Computed values

We ran r²SCAN on r²SCAN+rVV10 geometries on a surface Ir atom (bonded to 9 Ir, and to F of the adsorbate; level with the adsorbate-free surface's top heavy atom) beside reacted SF4 (split into F3S (on Ir) and F (on Ir)) on clean (111) surface of iridium (surface coverage 0.98 nm⁻²) (remark: other products may be lower) and found that its ground-state partial charge on Ir from Bader analysis is 0.32 e and its final-state Bader charge of Ir, including the core-hole charge is 0.13 e.